DFT results

Formula; Case; Method; Remark; ¹⁷O Fermi contact term [MHz]; Smallest-magnitude ¹⁷O A-tensor principal component [MHz]; ¹⁷O hyperfine tensor eigenvalue of second-largest magnitude [MHz]; Principal ¹⁷O HFCC (largest in magnitude) [MHz]
amorphous In-Ga oxide (In:Ga = 1:2); "O atom (neighbours Ga at 1.98 Å (which has 5 O), In at 2.19 Å (5 O), Ga at 2.20 Å (6 O), In at 2.32 Å (4 O); 2.22 Å from the defect) at an O vacancy (charge +1; the missing O was bonded to 2 In and 1 Ga; nearest metals Ga at 1.9 Å, In at 2.1 Å, In at 2.4 Å, Ga at 3.0 Å and Ga at 3.4 Å)"; r2SCAN; "not checked against measurements; a learned potential made the glass; this form is never the stable one in HSE06"; -48.1; -37.0; -37.1; -70.2